Simulation summary

## Dy2Tc2O7 (space group Fd-3m)
r2SCAN and HSE06 results
ε∞: 5.26
ionic dielectric constant: 14.9
RI: 2.29
optical birefringence: 0.000
reflectance in the transparent region below the gap: 0.154
electronic contribution to the polarizability: 18.6 Å³ per formula unit

## Na2SnTeO6 (space group P2_1/c), holes
r2SCAN with spin–orbit coupling results
Seebeck coefficient α for a doping density of 1e+18/cm³ at 300 K: 760 μV K⁻¹
Seebeck coefficient α for a doping density of 1e+19/cm³ at 300 K: 562 μV K⁻¹
Seebeck coefficient α for a doping density of 1e+20/cm³ at 300 K: 365 μV K⁻¹
Seebeck coefficient α for a doping density of 1e+21/cm³ at 300 K: 176 μV K⁻¹

## LiInSe2 (space group Pna21)
DFT-r2SCAN results
refractive index na (E ∥ a): 2.310
refractive index for polarisation parallel to the b-axis: 2.278
refractive index for light polarized along the c axis: 2.321
measured: refractive index 2.5228 (single crystal, at 500 nm, least principal value, as-grown crystal, n_X), refractive index 2.339 (single crystal, at 1000 nm, middle principal value, as-grown crystal, n_Y)

## monoclinic Ga2S3 (space group Cc), holes
r2SCAN with spin–orbit coupling results
highest power factor normalised by the relaxation time at 300 K: 14 ×10¹⁰ W/(m K² s)
highest power factor normalised by the relaxation time at 600 K: 22 ×10¹⁰ W/(m K² s)
highest power factor normalised by the relaxation time at 900 K: 26 ×10¹⁰ W/(m K² s)